DFT results

Within harmonic transition-state theory on RPBE//rev-vdW-DF2, the bond scission of adsorbed CH2CH that gives CH2C* and H* on iridium (100) is found to have a log10 of the forward rate constant in s⁻¹ at 200 °C of 6.2, a log10 of the forward rate constant in s⁻¹ at 300 °C of 7.6, a log10 of the forward rate constant in s⁻¹ at 400 °C of 8.5 and a log10(k_rev/s⁻¹) at 300 °C, per site at unit coverages of 4.7.